At the r2SCAN+rVV10 level, the AuIn2 (111)–1L-MoS2 interface shows an unrelaxed work of adhesion of 0.475 J m⁻², a height of the monolayer above the substrate surface of 2.73 Å, a contact work function of 4.21 eV and a vacuum level with the sheet relative to that without it of 0.446 eV.